First-principles data

formula & space group & method & smallest separation ΔE$_{min}$ to the next band for near-edge hole states [eV] & minimum eigenvalue of the hole effective-mass tensor [m₀] & splitting between the top two valence bands at the VBM [eV] & average in-plane hole effective mass [m₀] \\
\hline
YOBr & C2/m & r2SCAN+D4 & 0.02 & 0.63 & 0.14 & 1.25 \\